Computed values

r2SCAN meta-GGA gives Ta<sub>2</sub>TiMoS<sub>8</sub> (space group Pmm2, orthorhombic) (ε<sub>biax</sub> = +1% in the (010) plane) a density of states N(E) averaged over approximately E<sub>F</sub> ± 0.4 eV of 0.584 states/eV per atom.
DFT-LDA predicts that MoS<sub>2</sub> (space group P2<sub>1</sub>/m, monoclinic) has a density of states N(E) averaged over approximately E<sub>F</sub> ± 0.4 eV of 0.333 states/eV per atom.